Simulation summary

[DFT-r2SCAN] a-InGaZnO4 (low density, 5.53 g/cc), In atom (neighbours O at 2.03, 2.07, 2.17, 2.18 and 2.23 Å; nearest metal Ga at 2.94 Å; 2.26 Å from the defect) at an O vacancy (charge +1; the missing O was bonded to 3 In and 1 Ga; nearest metals Ga at 1.8 Å, In at 2.3 Å, In at 2.5 Å, In at 2.7 Å and Ga at 3.3 Å) (remark: not checked against measurements; a learned potential made the glass; this method's Ga and In couplings were 30 to 70% too small in two measured radicals; the isotropic part lacks core polarization; this form is never the stable one in HSE06): ¹¹⁵In isotropic hyperfine coupling constant = -12.6 MHz, smallest-magnitude principal value of the ¹¹⁵In hyperfine tensor = 2.6 MHz, intermediate-magnitude principal value of the ¹¹⁵In hyperfine tensor = -19.5 MHz, principal value of A(¹¹⁵In) with the largest magnitude = -21.0 MHz